DFT results

DFT (r2SCAN) predicts that LaAl$_8$ [I4/mmm] has a shear modulus of 24.6 GPa, a Young's modulus of 65.6 GPa, a Poisson ratio of 0.33, a density of 3.47 g/cm³, a hydrostatic bulk modulus of 65.4 GPa and a universal anisotropy index of 0.67.
r2SCAN+U+rVV10 predicts that Rb$_3$Mn$_2$Cl$_7$ [I4/mmm] has a shear modulus of 12.8 GPa, a Young's modulus of 33.4 GPa, a Poisson ratio of 0.31, a density of 3.10 g/cm³, a hydrostatic bulk modulus of 29.0 GPa and a universal anisotropy index of 0.88. When Rb3Mn2Cl7 (I4/mmm) is measured, the density is 3.04 g/cm³ (Sr3Ti2O7 type, pycnometry).
r2SCAN+rVV10 gives KInTe$_2$ [I4/mcm] a shear modulus of 14.0 GPa, a Young's modulus of 34.5 GPa, a Poisson ratio of 0.23, a density of 5.01 g/cm³, a hydrostatic bulk modulus of 21.3 GPa and a universal anisotropy index of 0.34.
DFT (r2SCAN) gives BiMnS$_2$Cl [Pnma] a shear modulus of 25.0 GPa, a Young's modulus of 62.4 GPa, a Poisson ratio of 0.25, a density of 5.34 g/cm³, a hydrostatic bulk modulus of 40.3 GPa and a universal anisotropy index of 0.22.
DFT (r2SCAN) predicts that Ti$_3$NiAl$_3$Si$_2$ [P-62m] has a shear modulus of 80.1 GPa, a Young's modulus of 202 GPa, a Poisson ratio of 0.26, a density of 4.31 g/cm³, a hydrostatic bulk modulus of 142 GPa and a universal anisotropy index of 0.53.
r2SCAN+rVV10 predicts that CrSbTe$_4$ [C2/m] has a shear modulus of 12.3 GPa, a Young's modulus of 33.3 GPa, a Poisson ratio of 0.36, a density of 6.56 g/cm³, a hydrostatic bulk modulus of 36.0 GPa and a universal anisotropy index of 6.2.
DFT (r2SCAN) gives TiNb$_5$C$_4$ [C2/m] a shear modulus of 115 GPa, a Young's modulus of 296 GPa, a Poisson ratio of 0.29, a density of 7.24 g/cm³, a hydrostatic bulk modulus of 235 GPa and a universal anisotropy index of 0.28.
DFT (r2SCAN) gives Mg$_2$Ga [P-62c] a shear modulus of 25.4 GPa, a Young's modulus of 65.5 GPa, a Poisson ratio of 0.29, a density of 3.33 g/cm³, a hydrostatic bulk modulus of 51.1 GPa and a universal anisotropy index of 0.36. When it is measured, the density is 3.25 g/cm³ (single crystal, X-ray density).
DFT (r2SCAN) predicts that SrPd$_2$GeP [I4mm] has a shear modulus of 44.9 GPa, a Young's modulus of 117 GPa, a Poisson ratio of 0.30, a density of 7.17 g/cm³, a hydrostatic bulk modulus of 98.8 GPa and a universal anisotropy index of 0.46.
DFT (r2SCAN) predicts that Sr$_3$PdCu [P2$_1$/m] has a shear modulus of 12.7 GPa, a Young's modulus of 32.3 GPa, a Poisson ratio of 0.27, a density of 4.31 g/cm³, a hydrostatic bulk modulus of 23.4 GPa and a universal anisotropy index of 1.3.
DFT (r2SCAN) predicts that Hf$_4$C$_2$SbS [P-6m2] has a shear modulus of 89.4 GPa, a Young's modulus of 228 GPa, a Poisson ratio of 0.27, a density of 11.5 g/cm³, a hydrostatic bulk modulus of 166 GPa and a universal anisotropy index of 0.53.
DFT (r2SCAN) gives Ti$_3$CPN [P-3m1] a shear modulus of 152 GPa, a Young's modulus of 370 GPa, a Poisson ratio of 0.22, a density of 4.84 g/cm³, a hydrostatic bulk modulus of 220 GPa and a universal anisotropy index of 0.17.